Calculated properties

Task: estimate the RPBE result for the hop of a host Si atom into an adjacent Si vacancy in iridium monosilicide (IrSi) [Pnma, #62] (d = 3.61 Å, Δ(x, y, z) = (0.14, -0.5, -0.5) in fractional coordinates) (remark: not checked against measurements; the crystal distorts easily, so it may depend on the cell; may depend on the cell's size).
Answer: energy barrier 1.48 eV

Q: What does r²SCAN give for the jump of one host Zr atom into a neighboring Zr vacancy in Al3Zr [I4/mmm] (4 Å jump with fractional vector 0, -1, 0, D023 structure) (remark: not checked against measurements; may depend on the cell's size; the crystal distorts easily, so it may depend on the cell; another atom leaves its site on the way; the jump passes through an intermediate minimum)?
A: The energy barrier is 5.27 eV.

Task: estimate the GGA-PBEsol result for the impurity-diffusion jump of one gallium atom into a neighboring tantalum vacancy in tantalum (Ta) [Im-3m, #229] (d = 2.86 Å, Δ(x, y, z) = (0.5, 0.5, 0.5) in fractional coordinates) (remark: not checked against measurements).
Answer: energy barrier 0.52 eV

Q: What does RPBE give for the impurity-diffusion jump of one aluminum atom into a neighboring rhodium vacancy in rhodium (Rh) [Fm-3m, #225] (d = 2.69 Å, Δ(x, y, z) = (0, 0.5, 0.5) in fractional coordinates) (remark: not checked against measurements)?
A: The energy barrier is 0.67 eV.

Task: estimate the GGA-PBEsol result for the hop of a host Al atom into an adjacent Al vacancy in Al$_3$Ir [P6$_3$/mmc, #194] (diffusion step of 2.76 Å between crystallographically equivalent Al sites, Wyckoff position 4f, displacement 0.33, 0.67, -0.16 in lattice coordinates) (remark: not checked against measurements; the lattice has imaginary phonons in one or more functionals).
Answer: energy barrier 0.00 eV

Q: What does r²SCAN give for the hop of a host Ni atom into an adjacent Ni vacancy in Al$_3$Ni [Pnma, #62] (d = 3.77 Å, Δ(x, y, z) = (0.5, 0, -0.39) in fractional coordinates) (remark: not checked against measurements; the jump passes through an intermediate minimum)?
A: The energy barrier is 3.05 eV.

Task: estimate the GGA-PBEsol result for the hop of a host Al atom into an adjacent Al vacancy in OsAl [Pm-3m, #221] (d = 3 Å, Δ(x, y, z) = (1, 0, 0) in fractional coordinates) (remark: not checked against measurements).
Answer: energy barrier 2.47 eV

Task: estimate the GGA-PBEsol result for the jump of one host Al atom into a neighboring Al vacancy in Ni5Al3 [Cmmm] (3.28 Å jump with fractional vector 0, -0.44, 0, from the 4j Al site to an equivalent one, with the a axis shorter than b) (remark: not checked against measurements).
Answer: energy barrier 3.09 eV

Q: What does RPBE give for the hop of a host Pt atom into an adjacent Pt vacancy in diplatinum silicide (Pt$_2$Si) [I4/mmm, #139] (d = 2.98 Å, Δ(x, y, z) = (0, 0, -0.5) in fractional coordinates) (remark: not checked against measurements; the jump passes through an intermediate minimum)?
A: The energy barrier is 1.55 eV.

Task: estimate the RPBE result for the hop of a host Rh atom into an adjacent Rh vacancy in rhodium silicide (RhSi) [Pnma, #62] (d = 3.01 Å, Δ(x, y, z) = (0, -0.5, 0.4) in fractional coordinates) (remark: not checked against measurements).
Answer: energy barrier 3.00 eV

Q: What does GGA-PBEsol give for the impurity-diffusion jump of one germanium atom into a neighboring ruthenium vacancy in ruthenium (Ru) [P6$_3$/mmc, #194] (d = 2.64 Å, Δ(x, y, z) = (0.33, 0.67, 0.5) in fractional coordinates) (remark: not checked against measurements)?
A: The energy barrier is 0.59 eV.

Task: estimate the RPBE result for the impurity-diffusion jump of one ruthenium atom into a neighboring copper vacancy in copper (Cu) [Fm-3m, #225] (d = 2.53 Å, Δ(x, y, z) = (0, 0.5, 0.5) in fractional coordinates) (remark: not checked against measurements; not relaxed in its magnetic state).
Answer: energy barrier 1.01 eV